Simulation summary

trigonal SrNa2S2 (strontium sodium sulfide) (P-3m1, trigonal)
functional: r²SCAN
volume per atom: 25 Å³ per atom

orthorhombic BaSr2Pd intermetallic (Cmcm, orthorhombic), (001) face, 20.7 Å film
functional: HSE12s
remark: doubtful: it includes the strain energy of another functional's geometry
surface energy γ: 0.3 J/m²

tetragonal Ta2Pt intermetallic (I4/mmm, tetragonal), (110) face, 9.9 Å film
functional: vdW-DF-C09
remark: doubtful: it includes the strain energy of another functional's geometry
surface energy γ: 3.3 J/m²

monoclinic Y6InTe5 (yttrium indium telluride) (C2/m, monoclinic), neutral point defect Vac_Te (site 1 of 3), 36-atom cell
functional: r²SCAN
density of electronic states g(E) within roughly 0.4 eV on either side of the Fermi level: 0.430 states/eV per atom

Ba2MnAs2O8 (P-1)
functional: GGA-PBEsol
highest spin magnetic moment among all atomic sites: 4.140 μ_B

orthorhombic CaZnSn intermetallic (Pnma, orthorhombic), (001) face, 7.9 Å film
functional: r2SCAN+SOC
WF: 2.5 eV

Mg4AuSn (R-3m), Ga substituting for Mg (10-fold site), 1 in 16
functional: r2SCAN+rVV10
density of electronic states g(E) within roughly 0.4 eV on either side of the Fermi level: 0.352 states/eV per atom

Zr3Ti5Cd4Au4 (Pm)
functional: r²SCAN
E_form: -0.3 eV/atom